compound; symmetry; case; theory; remark; result; observed
orthorhombic HgGa4Sb4Te(010) surface; Pmn2_1, orthorhombic; -; HSE06, as a correction to r2SCAN+rVV10; -; "ionisation potential at the HSE06 level 4.76 eV; HSE06 electron affinity of the most stable surface 3.94 eV"; -
CdGeO3 ilmenite(01-12) surface; -; against: water; HSE06, as a correction to r2SCAN+rVV10; -; "ionisation potential at the HSE06 level 7.70 eV; EA (HSE06) 4.27 eV"; -
inverse spinel NiFe2O4(110) surface; Imma, orthorhombic; -; HSE06, as a correction to r2SCAN+U+rVV10; -; "ionisation potential at the HSE06 level 6.32 eV; HSE06 electron affinity of the most stable surface 3.74 eV"; -
perovskite CaHfO3(010) surface; -; -; HSE06, as a correction to r2SCAN+rVV10; "from the mean of two faces 1.5 eV apart; about 1.2 eV more on a face of like energy"; "ionisation potential at the HSE06 level 6.31 eV; HSE06 electron affinity of the most stable surface 0.15 eV"; -
trigonal La2O2Se(01-11) surface; P-3m1, trigonal; -; HSE06, as a correction to r2SCAN+rVV10; -; "ionisation potential at the HSE06 level 5.22 eV; EA (HSE06) 1.83 eV"; -
tetragonal MgIn2GeN4(110) surface; I-42m, tetragonal; -; HSE06, as a correction to r2SCAN+rVV10; -; "ionisation potential at the HSE06 level 6.09 eV; HSE06 electron affinity of the most stable surface 3.97 eV"; -
triclinic Bi4O7(-112) surface; P-1, triclinic; -; HSE06, as a correction to r2SCAN+rVV10; -; "ionisation potential at the HSE06 level 6.60 eV; EA (HSE06) 4.23 eV"; -
CaPbI4; C2/m; (100) surface; HSE06, as a correction to r2SCAN+rVV10; -; "ionisation potential at the HSE06 level 6.49 eV; HSE06 electron affinity of the most stable surface 3.17 eV"; -
MgZn2Te3; Cc; (010) surface; HSE06, as a correction to r2SCAN+rVV10; -; "ionisation potential at the HSE06 level 5.85 eV; HSE06 electron affinity of the most stable surface 3.11 eV"; -
rhombohedral GeSb2Te4(0001) surface; R3m, rhombohedral; -; HSE06, as a correction to r2SCAN+rVV10; from the mean of two unlike faces; "ionisation potential at the HSE06 level 4.59 eV; HSE06 electron affinity of the most stable surface 4.39 eV"; -
Ag2ZnSiTeS3; Cm; (110) surface; HSE06, as a correction to r2SCAN+rVV10; "from the mean of two faces 0.7 eV apart; about 0.6 eV more on a face of like energy"; "ionisation potential at the HSE06 level 5.64 eV; EA (HSE06) 4.02 eV"; -
monoclinic Bi2MoO6(110) surface; C2/m, monoclinic; -; HSE06, as a correction to r2SCAN+rVV10; "about 1.1 eV more on a face of like energy; the crystal distorts in a learned potential"; "ionisation potential at the HSE06 level 6.55 eV; EA (HSE06) 4.04 eV"; -
scheelite SrWO4; I41/a; (001) surface; HSE06, as a correction to r2SCAN+rVV10; -; "ionisation potential at the HSE06 level 8.32 eV; HSE06 electron affinity of the most stable surface 2.15 eV"; -
rhombohedral Y2CS(10-14) surface; R-3m, rhombohedral; atoms: as cut; HSE06, as a correction to r2SCAN; -; "ionisation potential at the HSE06 level 3.71 eV; EA (HSE06) 3.26 eV"; -
orthorhombic AgCdInS3(310) surface; C222_1, orthorhombic; -; HSE06, as a correction to r2SCAN+rVV10; -; "ionisation potential at the HSE06 level 6.43 eV; HSE06 electron affinity of the most stable surface 4.73 eV"; -
orthorhombic FeSb3O7(110) surface; C222_1, orthorhombic; -; HSE06, as a correction to r2SCAN+rVV10; "a learned potential puts a cut that couldn't be used 0.07 J/m² lower; the crystal distorts in a learned potential"; "ionisation potential at the HSE06 level 5.26 eV; HSE06 electron affinity of the most stable surface 4.82 eV"; -
thortveitite-type Cd2As2O7(110) surface; C2/m, monoclinic; -; HSE06, as a correction to r2SCAN+rVV10; about 0.5 eV more on a face of like energy; "ionisation potential at the HSE06 level 7.98 eV; EA (HSE06) 4.28 eV"; -
tetragonal Sr2CaZr3O9(110) surface; P4/mmm, tetragonal; atoms: as cut, against: GaAs; HSE06, as a correction to r2SCAN+rVV10; -; "ionisation potential at the HSE06 level 9.25 eV; EA (HSE06) 4.37 eV"; -
Ba2CdGe2O7; P-421m; (001) surface; HSE06, as a correction to r2SCAN+rVV10; "about 2.8 eV more on a face of like energy; a learned potential puts a cut that couldn't be used 0.10 J/m² lower"; "ionisation potential at the HSE06 level 4.45 eV; HSE06 electron affinity of the most stable surface -0.21 eV"; -
monoclinic Ag2HgSnTe2Se2(001) surface; C2, monoclinic; -; HSE06, as a correction to r2SCAN+rVV10; -; "ionisation potential at the HSE06 level 5.33 eV; EA (HSE06) 4.81 eV"; -
Ni2SiO4 olivine(100) surface; -; -; HSE06, as a correction to r2SCAN+U+rVV10; -; "ionisation potential at the HSE06 level 6.28 eV; EA (HSE06) 1.17 eV"; -
tetragonal Hg3BeTe4(001) surface; I-42m, tetragonal; -; HSE06, as a correction to r2SCAN+rVV10; about 0.5 eV more on a face of like energy; "ionisation potential at the HSE06 level 5.01 eV; HSE06 electron affinity of the most stable surface 3.99 eV"; -
wurtzite InAs(10-10) surface; -; -; HSE06, as a correction to r2SCAN+rVV10; -; "ionisation potential at the HSE06 level 5.17 eV; HSE06 electron affinity of the most stable surface 4.52 eV"; "InAs (F-43m): ionisation energy 5.31 eV (photothreshold); InAs (cubic, F-43m): electron affinity 4.9 eV"
Fe2TiO5; Cmcm; (023) surface; HSE06, as a correction to r2SCAN+U+rVV10; -; "ionisation potential at the HSE06 level 7.61 eV; EA (HSE06) 4.04 eV"; -
wurtzite CdS(10-10) surface; P6_3mc, hexagonal; -; HSE06, as a correction to r2SCAN+rVV10; -; "ionisation potential at the HSE06 level 6.72 eV; EA (HSE06) 4.44 eV"; CdS (P63mc): ionisation energy 7.21 eV, electron affinity 4.5 eV (approximate value)
ilmenite-type MgSnO3(11-20) surface; R-3, rhombohedral; -; HSE06, as a correction to r2SCAN+rVV10; -; "ionisation potential at the HSE06 level 8.97 eV; EA (HSE06) 4.41 eV"; -
orthorhombic CuGa3As2Te2(100) surface; Fmm2, orthorhombic; against: water; HSE06, as a correction to r2SCAN+rVV10; from the mean of two faces 0.3 eV apart; "ionisation potential at the HSE06 level 5.08 eV; EA (HSE06) 3.88 eV"; -
monoclinic Cd2TeI3(10-2) surface; P2_1/c, monoclinic; against: TiO2; HSE06, as a correction to r2SCAN+rVV10; -; "ionisation potential at the HSE06 level 6.93 eV; EA (HSE06) 4.19 eV"; -
monoclinic DyWO4(11-1) surface; P2/c, monoclinic; -; HSE06, as a correction to r2SCAN+rVV10; 4f levels left out; "ionisation potential at the HSE06 level 4.66 eV; HSE06 electron affinity of the most stable surface 3.18 eV"; -
cubic CaTa2O6(100) surface; Pm-3, cubic; -; HSE06, as a correction to r2SCAN+rVV10; the crystal distorts in a learned potential; "ionisation potential at the HSE06 level 7.89 eV; EA (HSE06) 3.87 eV"; -
rhombohedral Na2Sn(SeO4)2(0001) surface; R-3m, rhombohedral; atoms: as cut; HSE06, as a correction to r2SCAN; -; "ionisation potential at the HSE06 level 4.52 eV; EA (HSE06) 0.54 eV"; -
monoclinic Ca2Ge3O8(31-1) surface; C2/m, monoclinic; -; HSE06, as a correction to r2SCAN+rVV10; -; "ionisation potential at the HSE06 level 7.94 eV; EA (HSE06) 2.82 eV"; -